tetragonal Cd2ZnTe3 (I-4m2), (100) slab, slab thickness = 9.1 Å / PBE / γ_surf: 0.2 J/m^2
triclinic Te2Se (P1) / r²SCAN (remark: doubtful: it includes the strain energy of another functional's geometry) / enthalpy of mixing ΔH_mix with respect to pure P3121 tellurium and P3121 selenium: -17.95 meV/atom
hexagonal MoTaTe4 (P-6m2) / PBE / N(E) within ~0.4 eV of E_F: 0.434 states/eV per atom
trigonal PtSeTe (P3m1), neutral Te-on-Pt antisite defect (Te_Pt), supercell size: 27 atoms, reference: pure elements / PET-OMAD-S (machine-learned potential) / formation enthalpy: 1.4 eV